DFT results

compound	symmetry	case	theory	energy relative to the unstrained cell [meV/atom]	uniaxial stress, positive in tension [GPa]
Cd<sub>2</sub>Pb<sub>3</sub>Sn<sub>3</sub>S<sub>8</sub>	Pmm2	+1.5% uniaxial strain along [100]	DFT-PBEsol	0.994	0.985